Computed values

r2SCAN+rVV10 gives the band of the bend of OH bonded to Hf and Si (mixed with the torsion of OH bonded to B; the lower in wavenumber of 2 such; one mode per cell) at the reacting site after the step B-O-H* + Hf(NMe2)4 → B-O-Hf(NMe2)3* + HNMe2 (earlier: BCl3 binds at O-H and loses Cl as HCl, then H2O replaces the grafted group's Cl with OH, releasing HCl (twice)) on hydroxylated α-cristobalite SiO<sub>2</sub>(101) (single silanols, 4.9 OH/nm²) (1.6 nm² cell) (remark: the product may have lower forms; less sure, as it couples to atoms that were held) a relative contribution of the named vibration to the band of 37 %.